Compound, System, Method, Remark, "log10 surface reaction rate constant (s⁻¹, from the adsorbed state, 400 °C)"
a-SiO2 surface with an areal OH density of 4.1 × 10¹⁴ cm⁻², "reaction (O)2GaMe* + H2O → (O)2Ga(OH)* + CH4 (co-reactant's ligand exchange; following O-H* + GaMe3 → O-GaMe2* + CH4 and then O-H* + O-GaMe2* → (O)2GaMe* + CH4; the grafted Ga is bonded to two O of the surface), 1.45 nm² supercell", transition-state theory on HSE06-D3(BJ)//r²SCAN+rVV10, r2SCAN+rVV10 missed its lab check on barriers; one patch of a glass that a learned potential made, 0.8